| crystal | symmetry | case | functional | result |
|---|---|---|---|---|
| (SrₓCa₁₋ₓ)₂CuO₃ (x = 0.65) | Immm, orthorhombic | disordered solid solution | r2SCAN | mixing energy 13.8 meV/atom; interaction parameter 0.182 eV per shared site; net spin moment 0.00 μB/atom; density 5.10 g/cm³; volume above Vegard's law 0.3 % |
| MoₓGe₁₋ₓO₂ (x = 0.25) | P4₂/mnm, tetragonal | disordered solid solution | r²SCAN+U | mixing energy 33.0 meV/atom; interaction parameter 0.528 eV per shared site; net spin moment 0.17 μB/atom; density 6.19 g/cm³; volume above Vegard's law 0.4 % |
| MnₓFe₁₋ₓSn₂ (x = 0.25) | I4/mcm, tetragonal | disordered solid solution | r2SCAN | mixing energy 7.9 meV/atom; interaction parameter 0.126 eV per shared site; net spin moment 0.00 μB/atom; density 8.31 g/cm³; volume above Vegard's law -0.8 % |
| CaNiₓFe₁₋ₓSi₂O₆ (x = 0.5) | C2/c, monoclinic | disordered solid solution | r²SCAN+U | mixing energy 1.1 meV/atom; interaction parameter 0.045 eV per shared site; density 3.73 g/cm³; volume above Vegard's law 0.0 % |
| Ti0.5V1.5GeC | P63/mmc | random alloy | r2SCAN | mixing energy 6.5 meV/atom; interaction parameter 0.069 eV per shared site; density 6.35 g/cm³; volume above Vegard's law -0.2 % |
| Zn0.125Mg0.875TiO3 | R-3 | random alloy | r2SCAN | mixing energy -0.4 meV/atom; interaction parameter -0.017 eV per shared site; density 4.06 g/cm³; volume above Vegard's law 0.0 % |
| (LuₓGd₁₋ₓ)₂O₃ (x = 0.625) | Ia3̄, cubic | disordered solid solution | r2SCAN | mixing energy 9.0 meV/atom; interaction parameter 0.096 eV per shared site; density 8.77 g/cm³; volume above Vegard's law 0.0 % |
| CuAlₓGa₁₋ₓS₂ (x = 0.5) | I4̄2d, tetragonal | disordered solid solution | r2SCAN | mixing energy 0.7 meV/atom; interaction parameter 0.011 eV per shared site; density 3.96 g/cm³; volume above Vegard's law 0.0 % |
| CdₓZn₁₋ₓSe (x = 0.886) | F4̄3m, cubic | disordered solid solution | r²SCAN+rVV10 | mixing energy 4.0 meV/atom; interaction parameter 0.079 eV per shared site; density 5.59 g/cm³; volume above Vegard's law -0.1 % |
| Ti0.75Mg0.25B2 | P6/mmm | random alloy | r2SCAN | mixing energy 42.8 meV/atom; interaction parameter 0.685 eV per shared site; density 4.03 g/cm³; volume above Vegard's law -0.4 % |
| ZnₓMn₁₋ₓSe (x = 0.5) | F4̄3m, cubic | disordered solid solution | r2SCAN | mixing energy 11.8 meV/atom; interaction parameter 0.094 eV per shared site; net spin moment 0.00 μB/atom; density 4.84 g/cm³; volume above Vegard's law 0.3 % |
| Zr(Te₁₋ₓSₓ)₂ (x = 0.7595) | P3̄m1, trigonal | disordered solid solution | r²SCAN+rVV10 | mixing energy 18.0 meV/atom; interaction parameter 0.148 eV per shared site; density 4.36 g/cm³; volume above Vegard's law 3.7 % |
| Ti0.75Ta2.25Ge | I-4 | random alloy | r2SCAN | mixing energy -11.2 meV/atom; interaction parameter -0.079 eV per shared site; net spin moment 0.00 μB/atom; density 12.52 g/cm³; volume above Vegard's law -0.3 % |
| (NiₓMg₁₋ₓ)₂GeO₄ (x = 0.625) | Fd3̄m, cubic | disordered solid solution | r²SCAN+U | mixing energy -6.0 meV/atom; interaction parameter -0.089 eV per shared site; density 5.42 g/cm³; volume above Vegard's law -0.1 % |
| (SbₓBi₁₋ₓ)₂Se₃ (x = 0.125) | Pnma, orthorhombic | disordered solid solution | r²SCAN+rVV10 | mixing energy 0.4 meV/atom; interaction parameter 0.008 eV per shared site; density 7.41 g/cm³; volume above Vegard's law 0.1 % |
| Pt0.619Nb0.381Se2 | P-3m1 | random alloy | r²SCAN+rVV10 | mixing energy 47.4 meV/atom; interaction parameter 0.603 eV per shared site; density 7.73 g/cm³; volume above Vegard's law 4.1 % |